First-principles data

* Sc$_4$Y$_2$Te$_9$ (space group P-3c1, No. 165): r²SCAN+rVV10 V/N 31.8 Å³/atom
* PdCo$_3$N (space group Pm-3m, No. 221): r²SCAN V/N 10.9 Å³/atom
* HfCrZn4 (space group F-43m): r²SCAN V/N 14.9 Å³/atom
* Ga$_6$Cu$_6$Y (space group Immm, No. 71): r²SCAN V/N 14.3 Å³/atom